Simulation summary

| Compound | Space group | System | Method | Remark | Result | experiment |
|---|---|---|---|---|---|---|
| Co11Si28 | R-3m | - | r²SCAN | - | net magnetization 0.0 μ_B/atom | - |
| Sr2PaP3 | C2/m | no spin | r2SCAN+rVV10 | - | crystal density 5.20 g/cm³; cohesion energy 4.99 eV/atom | - |
| Cu2CdSiO4 | I-42m | (101) surface | r²SCAN | - | specific surface energy 0.7 J/m2 | - |
| InZn2NS2 | Cmc2_1 | - | HSE | - | theoretical direct band gap 2.30 eV; theoretical E_gap with SO coupling 2.30 eV | - |
| CoWB | Pnma | (210) surface, no spin | r²SCAN | - | WF 5.0 eV | - |
| Ga6Zn2Ni9Mg2 | R-3m | - | r²SCAN | - | electron-phonon resistivity at 300 K 11 μΩ-cm | - |
| CaFeSnP3O12 | R3c | - | r2SCAN+U | - | elastic shear modulus 59 GPa; Young's modulus of elasticity 153 GPa | - |
| Al2RuNi | Fm-3m | (331) surface, no spin | r²SCAN | - | specific surface energy 2.3 J/m2 | - |
| Bi4Pb7Te13 | P-1 | - | HSE | - | theoretical band gap 1.0 eV | - |
| Mo3WSe8 | P6_3/mmc | - | HSE06+D3 | - | theoretical direct band gap 1.51 eV; crystal density 8.09 g/cm³; energy relative to competing phases -1 meV atom⁻¹ | - |
| NbMg2LaN4 | Pmn2_1 | - | r²SCAN | - | ΔEf -1.3 eV/atom | - |
| Ta4Na3KSi8O28 | P1 | - | at 0 K, r2SCAN | - | maximum clamped Pockels coefficient r^S 0.69 pm/V; highest ratio of constant-strain n³r to relative permittivity along the field 0.33 pm/V; maximum clamped electro-optic figure of merit n³r 3.1 pm/V | - |
| NbCa2Li3P4 | P-3m1 | - | r²SCAN | - | crystal density 2.58 g/cm³; energy relative to competing phases 19 meV atom⁻¹; cohesion energy 3.94 eV/atom | - |
| NiGe2SiO7 | P1 | - | r2SCANh | the magnetic order is undecided | net magnetization 0.0 μ_B/atom | - |
| GeS2 | P42/nmc | - | DD-RSH-CAM with spin-orbit coupling | - | theoretical DD-RSH-CAM direct–fundamental gap difference Eg,dir − Eg 0.13 eV | - |
| chalcopyrite InAgTe2 | - | - | HSE | - | theoretical band gap 1.0 eV | band gap 0.99 eV (300 K, indirect, absorption) |
| Tm6TaO12 | R-3 | - | r²SCAN | 4f moments left out | net magnetization 0.1 μ_B/atom | - |
| Ti4O7 | C2/m | - | r²SCAN | - | incompressibility 184 GPa | - |
| δ-AuSn | P63/mmc | - | Meep, on r2SCAN | - | wire grid polarizer contrast ratio at 193 nm 9.2 dB; pass-axis transmittance of the wire grid at 193 nm 24 % | - |
| CdAgPt2 | I4/mmm | (110) surface | r²SCAN | - | specific surface energy 1.3 J/m2 | - |
| BeLi2Si4C8 | Imm2 | - | HSE | - | theoretical direct band gap 3.24 eV | - |
| Bi2Sb2Te3 | R-3m | - | r2SCAN+D4 | - | atomic volume 34 Å3/atom | - |
| Sc2Zn2O5 | R3m | - | Boltzmann equation in r2SCAN | - | fraction of the phonon thermal conductivity carried by interband tunneling at 300 K (r2SCAN BTE) 3.43 %; κph anisotropy ratio (max/min, 300 K, r2SCAN-BTE) 1.45; r2SCAN BTE phonon thermal conductivity κph in the direction of poorest heat conduction at 300 K 8.13 W/m·K; average phonon linewidth-to-frequency ratio at 300 K from the Boltzmann transport equation with r2SCAN 2.60 %; lattice thermal conductivity (κxx + κyy + κzz)/3 at 300 K (r2SCAN, BTE) 10.57 W/m·K | - |
| TiTlS2 | P6_3/mmc | - | r²SCAN | - | crystal density 5.77 g/cm³; energy relative to competing phases 27 meV atom⁻¹; cohesion energy 4.35 eV/atom; DOS at EF 0.57 per eV per atom | - |
| TaHfCu6Te7I | R3m | temperature: 300, bands: hse06, carriers: electrons, doping: 19 | strained cells' stresses (r2SCAN+rVV10) | - | P-wave modulus M as provided to AMSET 64 GPa | - |
| Ge6W8Mo3As6Te5Se2S15 | P3 | - | r2SCAN+rVV10 | - | atomic volume 22 Å3/atom | - |
| Sn4Pt4TiHf3 | P-43m | (221) surface | r²SCAN | may be polar | specific surface energy 1.9 J/m2 | - |
| MoO3 | R3 | temperature: 300 | r²SCAN | - | r2SCAN Boltzmann-transport lattice thermal conductivity κl along the best-conducting direction at 300 K 4.06 W/m·K; direction-averaged phonon thermal conductivity of the isotopically pure crystal at 300 K from the Boltzmann transport equation with r2SCAN 3.64 W/m·K; proportion of heat-carrying phonon scattering due to four-phonon interactions in an r2SCAN BTE calculation at 300 K 8.0 %; phonon MFP at 50% of cumulative κL at 300 K from the Boltzmann transport equation with r2SCAN 12.7 nm; aa component of the lattice thermal conductivity tensor at 300 K (BTE with r2SCAN force constants) 3.41 W/m·K; BTE-calculated b-direction phonon thermal conductivity κph at 300 K in r2SCAN 3.41 W/m·K | - |
| LaAl2N3 | Cmc21 | - | r²SCAN | - | crystal density 4.93 g/cm³; energy relative to competing phases 44 meV atom⁻¹; cohesion energy 5.81 eV/atom | - |
| sulvanite NbCu3Te4 | P-43m | - | r²SCAN | - | crystal density 6.22 g/cm³; energy relative to competing phases -101 meV atom⁻¹; cohesion energy 3.76 eV/atom | - |
| TaTiKO5 | Pnma | - | HSE | - | atomic volume 14 Å3/atom | - |
| CdCu2SiTeSe3 | Cm | - | r2SCAN+rVV10 | - | incompressibility 66 GPa | - |